Calculated properties

crystal	space group	system	method	remark	result
2H-molybdenum disulphide	-	Se-vacancy pair (Se(S)–v(S)), 2H polytype, at the measured lattice, charge 0, atom: S with 3 Mo at 2.36 to 2.37 Å, 3.2 Å from the defect	r²SCAN	-	Bader charge of S (ground state) -0.65 e; change in the Bader charge of S (from the perfect crystal) -0.03 e
Zn_Mo defect at a depth of 0.1 Å in Mo/Si-terminated tetragonal MoSi2(110)	-	-	RPBE on rescaled rev-vdW-DF2 geometries	the same calculation in rev-vdW-DF2 missed its lab check on pure metals	substitution energy (Zn taken from solid Zn, Mo returned to solid Mo) 0.96 eV; segregation energy (from the like site 4.6 Å deep, negative if this site is favored) -2.71 eV
bare m-ZrO2(001) surface	-	ordered monolayer of the alcohol C12H26O (R-OH → RO* + H*, R = dodecyl, H* on a surface anion), 3.73 molecules per nm², 1 per cell	rev-vdW-DF2	not checked against measurements; the surface may rebuild to a lower form	reaction energy per molecule (from the uncoated surface and the gas, negative if favourable) -2.86 eV; reaction energy per area (from the uncoated surface and the gas, negative if favourable) -10.7 eV/nm²
Si2H6 adsorbed on silicon-terminated PtSi(011) (lattice axes b < a < c) with a precoverage of 6.3 Cl per nm²	-	1.58 nm² cell	rev-vdW-DF2	-	longest Si-H bond length within the adsorbate 1.50 Å; Si-Si bond length within the adsorbate 2.35 Å
CuInP2S6-type monolayer of CuInP2Se6	-	at -2% biaxial strain, relaxed from a polar start, dipole pointing up	LDA	not checked against measurements; another form is lower than the polar one	valence band maximum relative to the vacuum above -5.307 eV; conduction band minimum relative to the vacuum above -4.318 eV
Ga vacancy near the interface of SiO2 on the polar faces of GaN	-	0.6 Å into the GaN from interface 1, the Ga face, (0001), of GaN against SiO2, at a site bonded to 3 N + 1 O	HSE06	one site in one model; a metastable level; includes a wider rearrangement of the stack; the carrier is trapped on other atoms nearby; this method missed its lab check; includes rebonding	vertical level above valence band of GaN (charge 0 to +1) 1.89 eV; relaxation energy after the vertical transition (charge 0 to +1) 1.15 eV; mass-weighted displacement ΔQ between the charge states (+1/0) 6.4 amu^½ Å
baddeleyite-type hafnia	-	Zr-Cu pair (Zr(Hf)–Cu(i)), in its lowest form at each charge	HSE06	not checked against measurements	relaxation volume (charge +1, Fermi level at the valence band top) 6.5 Å³; relaxation volume (charge +1, Fermi level at the conduction band bottom) 6.6 Å³; slope of the formation energy with tensile biaxial strain in the (001) plane (charge +1, Fermi level at the valence band top) -101 meV/%; slope of the formation energy with tensile strain under uniaxial stress along [100] (charge +1, Fermi level at the valence band top) -12 meV/%
a 6-atom Re cluster on α-cristobalite SiO2(101) with 2.4 OSiMe3 and 2.4 OH per nm²	-	lowest form found, unreacted with the surface	HSE06+D3(BJ)//r²SCAN+rVV10	the same calculation in r2SCAN+rVV10 missed its lab check; an atom lies within the surface; may include a change of the surface itself; includes the cost of raising sunken adatoms to the surface; rests on an intact structure that is metastable against reacting with the surface	binding energy per atom against isolated adatoms (positive if bound) 3.33 eV
amorphous In-Zn oxide (In:Zn = 2:1)	-	O atom (bonded to 3 In and 1 Zn; to 2 In and 1 Zn without the defect; 2.60 Å from the defect) at an O vacancy holding one H (charge +1; as H on metal; the missing O was bonded to 3 In and 1 Zn; nearest metals Zn at 2.0 Å, In at 2.1 Å, In at 2.2 Å, In at 2.8 Å and In at 3.5 Å)	r²SCAN	such values missed their lab check; a learned potential made the glass	quadrupole coupling C_Q of ¹⁷O 3.14 MHz; field-gradient asymmetry η 0.71
Al1 Ir1	Pm-3m, no. 221	Ta diffusing by the vacancy mechanism, on Al's site, paired with a vacancy of Al	r²SCAN	this method missed its lab check; the ideal crystal is unstable in this method; may not be converged with the cell's size	activation energy of diffusion at a fixed vacancy concentration 3.61 eV
hexagonal La2O3	P-3m1	N on O's site next to Si on La's site, charge +1, spin 1/2, on the O site with 6 La at a mean 2.73 Å, about Cs symmetry, nucleus: O with 4 La at 2.35 to 2.49 Å, 4.73 Å from the atom with the most spin	r²SCAN on HSE06 geometries	this charge is never the stable one; in a test radical the isotropic part was over 25% off the all-electron value	isotropic ¹⁷O hyperfine coupling a -10.5 MHz; axial ¹⁷O hyperfine coupling b (A∥ = a + 2b) -3.68 MHz
perovskite-type BaTiO3/BaSnO3 superlattice with (111) interfaces	-	2 and 2 cation planes in turn, stress-free, space group R-3m, pseudocubic axes a ≤ b ≤ c, single domain at 0 K and fixed strain	LDA	the same calculation in r2SCAN+rVV10 missed its lab check	mean static permittivity 80.7; static permittivity normal to the layers 37.2; static permittivity along a 80.7; static permittivity along b 80.7; static permittivity along c 80.7
gaseous GeCl3(NSi2H6)	-	name: trichloro(disilylamino)germane	G0W0@ωB97X-D3(BJ)//ωB97X-D3(BJ)	-	binding energy of occupied level 7 (counted from the highest, with levels of like energy grouped) 12.7 eV; binding energy of occupied level 8 (counted from the highest, with levels of like energy grouped) 13.0 eV; binding energy of occupied level 9 (counted from the highest, with levels of like energy grouped) 13.6 eV; binding energy of occupied level 10 (counted from the highest, with levels of like energy grouped) 13.7 eV; binding energy of occupied level 11 (counted from the highest, with levels of like energy grouped) 14.8 eV; binding energy of occupied level 12 (counted from the highest, with levels of like energy grouped) 15.0 eV
gaseous ZrEt	-	name: ethylzirconium	G0W0@ωB97X-D3(BJ)//ωB97X-D3(BJ)	not checked against measurements; a ground state's spin is unsure	binding energy of occupied level 1 (counted from the highest, with levels of like energy grouped) 5.9 eV; binding energy of occupied level 2 (counted from the highest, with levels of like energy grouped) 6.5 eV; binding energy of occupied level 3 (counted from the highest, with levels of like energy grouped) 6.9 eV; binding energy of occupied level 4 (counted from the highest, with levels of like energy grouped) 9.4 eV; binding energy of occupied level 5 (counted from the highest, with levels of like energy grouped) 12.6 eV; binding energy of occupied level 6 (counted from the highest, with levels of like energy grouped) 13.1 eV
wurtzite GaN with Ca on 8.33% of the cation sites and Si on 8.33% of the cation sites	-	(0001) film at 0% biaxial strain, one quasi-random Ga40Ca4Si4N48 cell	r²SCAN+rVV10	not checked against measurements	longitudinal sound speed along c at open circuit 7.91 km/s
amorphous indium gallium zinc oxide with an atomic ratio of In:Ga:Zn = 3:2:1	-	O atom (bonded to 2 In and 1 Ga; 3.11 Å from the defect) at an O vacancy holding one H (charge +1; as H on metal; the missing O was bonded to 3 In and 1 Ga; nearest metals In at 2.1 Å, In at 2.3 Å, In at 2.3 Å, Ga at 2.4 Å and Ga at 3.7 Å)	r²SCAN	not checked against measurements; a learned potential made the glass; without the cell's charged background, about 0.2 eV higher per unit of positive charge; with the core hole its sign may differ	initial-state O 1s binding-energy shift (relative to its element's mean in the defect-free film) -0.74 eV; initial-state O 1s binding-energy shift (relative to the same atom without the defect) -0.11 eV